C₂F₄⁺ + F + 2e⁻ channel in electron ionization of gaseous C₂F₅, parent molecule: pentafluoroethyl radical / B2GP-PLYP-D3(BJ)//ωB97X-D3(BJ) (remark: not checked against measurements) / thermodynamic threshold (T = 0 K) 12.97 eV
Si-terminated Mo₃Si(110) with one Mo atom 4.1 Å below the surface replaced by P / BEEF-vdW on rescaled rev-vdW-DF2 geometries (remark: the same calculation in rev-vdW-DF2 missed its lab check on pure metals) / substitution energy of P for Mo (P referenced to gas-phase PH₃ minus 3/2 H₂, Mo to solid Mo) 0.85 eV
H-covered Si(100)-p(2×1) with all dimers doubly occupied (one H per dimer Si), surface Si atom (bonded to 3 Si, and to O of the adsorbate; level with the adsorbate-free surface's top heavy atom) beside reacted MeCHO (turned into C2H5O (with H from the slab, on Si)), surface concentration Γ = 0.85 nm⁻² / PBEsol ΔSCF on r²SCAN+rVV10 geometries (remark: other products may be lower) / Si 2p3/2 XPS binding energy referred to the vacuum level of the surface before adsorption and calibrated to a single measured peak 104.71 eV / Si 2p3/2 binding energy shift relative to the substrate peak 0.72 eV
hydroxylated m-ZrO₂(1̄11) with 4.5 bridging OH/nm², tetrakis(dimethylamido)hafnium adsorbed on a full inhibitor layer of ethanol (bound by EtOH + OH* → C2H5O* + H2O; 4.5 per nm²), less one molecule per cell,, cell footprint 1.33 nm² / r²SCAN+rVV10 (remark: not checked against measurements; includes a rearrangement of the surface) / adsorption energy of the intact molecule, negative when bound -1.08 eV
an isolated pair of neutral V and Rb atoms, lowest electronic state found, spin-unrestricted / scalar-relativistic ωB97M-V (remark: unlike r2SCAN's) / number of excess majority-spin electrons at a distance of 2 Å 4 / number of excess majority-spin electrons at a distance of 2.2 Å 4 / number of excess majority-spin electrons at a distance of 2.4 Å 4
the reaction CHCHCCH* → CHCCHC* + H* on Ru(10-11) / optB88-vdW//rev-vdW-DF2 (remark: the same calculation in rev-vdW-DF2 missed its lab check) / energy barrier for the surface reaction from the adsorbed initial state 0.54 eV
tetragonal rutile stannic oxide, Mg atom occupying a Sn lattice site (Mg_Sn), charge 0, spin 1, about C2v symmetry, nucleus: Sn with 6 O at 2.05 to 2.08 Å, 4.82 Å from the atom with the most spin, mean of 4 alike / PBEsol on HSE06 geometries (remark: not a gapped ground state in this method; the isotropic part lacks core polarization) / Fermi contact term of the ¹¹⁹Sn hyperfine interaction 14.7 MHz / A_dip(¹¹⁹Sn) (A∥ = A_iso + 2A_dip) -0.07 MHz
single Rh adatom at an A-type step on Rh(111) with 50% Ge in the edge row, at every other site / DFT (PBEsol) (remark: the same calculation in r2SCAN+rVV10 missed its lab check on barriers; the adatom is metastable, as it's lower once it enters or rearranges the surface; the added element's arrangement is assumed) / terrace hopping barrier, upper terrace 0.151 eV / Ea for hopping along the step foot 0.754 eV / barrier for adatom descent by rolling over the step edge, from the upper-edge site 0.768 eV / additional step-edge barrier for hopping down, taken as descent saddle energy minus terrace saddle energy 0.358 eV / step-edge exchange barrier for downward transport, referenced to the adatom at the upper edge 0.068 eV / saddle-point energy for step descent by exchange relative to the terrace-diffusion saddle point -0.343 eV
beta-silicon nitride, Si-on-N antisite defect (Si_N), charge +2, spin 1/2, on the N site with 3 Si at a mean 1.73 Å, about C1 symmetry, nucleus: Si with 3 N at 1.68 to 1.70 Å and 1 Si at 2.33 Å, 2.33 Å from the atom with the most spin / HSE06 hybrid DFT / spin-up minus spin-down electron count in the atom's Voronoi cell 0.160 electrons / net s-electron spin within the atom's projector augmented-wave sphere 0.009 electrons / atomic p spin population ρp (PAW sphere) 0.047 electrons / d-projected spin magnetization within the atom's PAW sphere 0.030 electrons
P at the coincidence interface of Rh(111) with Ti-terminated TiN(111), one solute atom per 1.00 nm², matched at 16:13 surface cells, rotated by 13.9°, TiN strained by -0.4% and -0.4% / RPBE (remark: the same calculation in r2SCAN missed its lab check; an idealized interface, with no sites tried inside the TiN; the conductor would break within itself first) / change in Griffith work of interfacial separation per solute atom (Rice-Wang, negative if embrittling), solute on the rhodium fracture surface -1.18 eV
HCl on H-terminated Si₀.₅Ge₀.₅(100)-(2×1), with one H per dimer atom, intact molecule, surface coverage 0.82 nm^-2 / r²SCAN+rVV10 (remark: not checked against measurements; one random arrangement of the alloy) / ΔE_ads (negative means binding) -0.20 eV
clean (112̄0) AlN, neutral Ge atom on Al's site, calculated in a cell of 1.07 square nanometers / r²SCAN+rVV10 (remark: its k-points omit Γ, so the gap may be too wide; the reference has a trapped carrier, so it depends on that one's depth) / computed gap of the thin slab with its surface states (with Ge in the fifth atomic layer) 0.73 eV